{"formula": "ordered In0.125Al0.875N", "sg": "#8", "case": "Pb_Al center, chemically ordered alloy, 2a site, 4 N neighbors, mean bond length 1.91 Å", "xc": "DFT-r2SCAN", "number of unpaired electrons in the +1 charge state": 0.0, "number of unpaired electrons in the 0 charge state": 1, "number of unpaired electrons in the -1 charge state": 0.0, "Pb local moment for q = 0 (PAW sphere) [Bohr magnetons]": 0.14}
{"formula": "alpha-CaF2", "case": "Au_i center", "xc": "DFT-r2SCAN", "remark": "the spin is unsure; a lower state may be missing", "number of unpaired electrons in the +1 charge state": 0.0}
{"formula": "orthorhombic PbZrO3", "case": "Ru_Zr center", "xc": "DFT-r2SCAN", "remark": "the spin is unsure", "number of unpaired electrons in the +4 charge state": 0.0, "number of unpaired electrons in the +3 charge state": 1, "number of unpaired electrons in the +2 charge state": 2, "number of unpaired electrons in the +1 charge state": 3, "number of unpaired electrons in the 0 charge state": 2, "number of unpaired electrons in the -1 charge state": 1}
{"formula": "GaAl3P4", "sg": "P-43m", "case": "Ni on Ga's site, an ordered alloy", "xc": "DFT-r2SCAN", "number of unpaired electrons in the 0 charge state": 3, "number of unpaired electrons in the -1 charge state": 2, "number of unpaired electrons in the -2 charge state": 1, "Ni local moment for q = 0 (PAW sphere) [Bohr magnetons]": 1.34, "Ni local moment for q = -1 (PAW sphere) [Bohr magnetons]": 1.22, "Ni local moment for q = -2 (PAW sphere) [Bohr magnetons]": 0.74}
{"formula": "HfZrO4", "sg": "P21", "case": "interstitial N, an ordered alloy", "xc": "DFT-r2SCAN", "remark": "the spin is unsure; a lower state may be missing", "number of unpaired electrons in the +2 charge state": 1}
{"formula": "Al7BN8", "sg": "#8", "case": "Mn_i center, ordered phase of the alloy", "xc": "DFT-r2SCAN", "remark": "a lower state may be missing", "number of unpaired electrons in the +4 charge state": 3, "number of unpaired electrons in the +3 charge state": 4, "number of unpaired electrons in the +2 charge state": 5, "number of unpaired electrons in the +1 charge state": 4, "number of unpaired electrons in the -1 charge state": 2, "Mn local moment for q = +4 (PAW sphere) [Bohr magnetons]": 2.74}
{"formula": "ordered Mg0.75Cd0.25Te", "sg": "#215", "case": "W_Mg center, ordered phase of the alloy", "xc": "r2SCAN+rVV10", "remark": "the spin is unsure", "number of unpaired electrons in the +2 charge state": 2, "number of unpaired electrons in the +1 charge state": 3, "number of unpaired electrons in the -1 charge state": 5, "W local moment for q = +2 (PAW sphere) [Bohr magnetons]": 1.67, "W local moment for q = +1 (PAW sphere) [Bohr magnetons]": 2.41, "W local moment for q = -1 (PAW sphere) [Bohr magnetons]": 3.48}
{"formula": "GaSb", "case": "Ba_Ga center", "xc": "r2SCAN+rVV10", "number of unpaired electrons in the +1 charge state": 0.0, "number of unpaired electrons in the 0 charge state": 1, "number of unpaired electrons in the -1 charge state": 0.0, "Ba local moment for q = 0 (PAW sphere) [Bohr magnetons]": 0.02}
{"formula": "Zn4SeS3", "sg": "P-43m", "case": "Bi on Se's site, an ordered alloy", "xc": "DFT-r2SCAN", "remark": "the spin is unsure", "number of unpaired electrons in the +5 charge state": 0.0, "number of unpaired electrons in the +3 charge state": 0.0, "number of unpaired electrons in the +1 charge state": 2, "number of unpaired electrons in the 0 charge state": 1, "number of unpaired electrons in the -1 charge state": 0.0}
{"formula": "rutile GeO2", "sg": "#136", "case": "Mn_i center", "xc": "DFT-r2SCAN", "remark": "a lower state may be missing", "number of unpaired electrons in the +4 charge state": 3, "number of unpaired electrons in the +3 charge state": 4, "number of unpaired electrons in the +1 charge state": 4, "Mn local moment for q = +4 (PAW sphere) [Bohr magnetons]": 2.77, "Mn local moment for q = +3 (PAW sphere) [Bohr magnetons]": 3.60, "Mn local moment for q = +1 (PAW sphere) [Bohr magnetons]": 3.81}
{"formula": "2H-MoTe2", "sg": "#194", "case": "Ni_Mo center", "xc": "r2SCAN+rVV10", "number of unpaired electrons in the +2 charge state": 0.0, "number of unpaired electrons in the +1 charge state": 1, "Ni local moment for q = +1 (PAW sphere) [Bohr magnetons]": 0.06}
{"formula": "ordered Ga0.75Al0.25P", "sg": "#215", "case": "Hf_Ga center, ordered phase of the alloy", "xc": "DFT-r2SCAN", "number of unpaired electrons in the +1 charge state": 0.0, "number of unpaired electrons in the 0 charge state": 1}